DFT results

Q: What does hybrid DFT (HSE06) give for GdFe2Si2 (space group I4/mmm) (remark: doubtful)?
A: The density of states within about 0.2 eV of the Fermi level is 0.309 states/eV per atom, the spin polarisation near the Fermi level is 17.93 % and the largest spin moment on one atom is 7.219 μB.

Q: What does DFT (r2SCAN) give for TaMo5 (space group No. 65) (at a pressure of 10 GPa)?
A: The density of states within about 0.2 eV of the Fermi level is 0.462 states/eV per atom.